Computed values

| Crystal | System | Theory | Lowest Wiberg bond order from Ca to the ligand's phosphoryl O | Highest Wiberg bond order from Ca to the ligand's phosphoryl O | Minimum calcium–water Wiberg bond index | Highest Wiberg bond index (WBI) between Ca and a coordinated water molecule |
|---|---|---|---|---|---|---|
| aqueous [Ca(C2H6O7P2)(H2O)5] | capped trigonal prismatic, singlet, ligand bound by 2 phosphoryl O, protonated at alcohol O and phosphoryl O ×2; ligand, in any protonation state: 1-hydroxyethane-1,1-diphosphonate | ωB97M-V/SMD//B3LYP-D4 with no outer waters | 0.07 | 0.08 | 0.05 | 0.06 |